First-principles data

A neutral Sr vacancy (V<sub>Sr</sub>) in Ca<sub>2</sub>Pd<sub>2</sub>Pt<sub>7</sub>Sr (R-3m, No. 166) (strontium chemical potential at its upper limit) was studied in r2SCAN (remark: ends as Ca on Sr's site beside a vacancy of Ca), where its change in net magnetisation equals 0.0 μB.

A neutral Cr vacancy in CuInCr4Se8 (F-43m) (Cr-rich) was studied in r2SCAN (remark: ends as In on Cr's site, 4.4 Å from a vacancy of In), where its change in net magnetisation equals -5.9 μB.

Within r2SCAN, a neutral C vacancy (V<sub>C</sub>) in 8H-silicon carbide (P6<sub>3</sub>mc, No. 186) (Wyckoff 2b, x = 1/3, y = 2/3, z = 0.22, under carbon-rich conditions) is found to have a change in net magnetisation of 0.0 μB.

Within r2SCAN, a neutral Si vacancy (V<sub>Si</sub>) in BNb<sub>5</sub>Si<sub>3</sub> (P6<sub>3</sub>/mcm, No. 193) (silicon chemical potential at its upper limit) (remark: ends as B on Si's site beside a vacancy of B) is found to have a change in net magnetisation of 0.0 μB.

A neutral Al vacancy (V<sub>Al</sub>) in ordered CuAlTe<sub>1.5</sub>Se<sub>0.5</sub> (C2, No. 5) (aluminum chemical potential at its upper limit) was studied in r2SCAN+rVV10 (remark: ends as Cu on Al's site beside a vacancy of Cu), where its change in net magnetisation equals 1.2 μB.

A neutral Y vacancy (V<sub>Y</sub>) in Ga<sub>2</sub>Mg<sub>3</sub>PdY<sub>3</sub> (P-62m, No. 189) (yttrium chemical potential at its upper limit) was studied in r2SCAN (remark: ends as Mg on Y's site beside a vacancy of Mg), where its change in net magnetisation equals 0.0 μB.

Within r2SCAN, a neutral Ta vacancy (V<sub>Ta</sub>) in L12 Co<sub>3</sub>Ta (tantalum chemical potential at its upper limit) (remark: ends as Co on Ta's site, 4.4 Å from a vacancy of Co) is found to have a change in net magnetisation of 5 μB.

Within r2SCAN, a neutral Ni vacancy (V<sub>Ni</sub>) in IrNiRuTa (Pmmm, No. 47) (nickel chemical potential at its upper limit) (remark: ends as Ru on Ni's site, 4.7 Å from a vacancy of Ru) is found to have a change in net magnetisation of 0.0 μB.

Within r2SCAN, a neutral In vacancy (V<sub>In</sub>) in InLaPd<sub>2</sub> (P6<sub>3</sub>/mmc, No. 194) (indium chemical potential at its upper limit) (remark: ends as Pd on In's site beside a vacancy of Pd) is found to have a change in net magnetisation of 0.0 μB.

Within r2SCAN, a neutral Fe vacancy (V<sub>Fe</sub>) in Fe<sub>6</sub>Ge<sub>6</sub>Mn (P6/mmm, No. 191) (iron chemical potential at its upper limit) (remark: ends as Mn on Fe's site, 4.8 Å from a vacancy of Mn) is found to have a change in net magnetisation of -4.3 μB.

A neutral Si vacancy (V<sub>Si</sub>) in ordered NiGe<sub>0.5</sub>Si<sub>0.5</sub> (P2<sub>1</sub>/m, No. 11) (silicon chemical potential at its upper limit) was studied in r2SCAN (remark: ends as Ge on Si's site, 4.6 Å from a vacancy of Ge), where its change in net magnetisation equals 0.0 μB.

A neutral Th vacancy (V<sub>Th</sub>) in AlIrTh (P-62m, No. 189) (thorium chemical potential at its upper limit) was studied in r2SCAN (remark: ends as Al on Th's site beside a vacancy of Al), where its change in net magnetisation equals 0.0 μB.